Task: estimate the r2SCAN result for MgSr2TeO6 in C2/m.
Answer: magnetic moment per atom 0.00 μB per atom

Task: estimate the r2SCAN result for Heusler GaVFe2.
Answer: mean atomic volume 12.2 Å³ per atom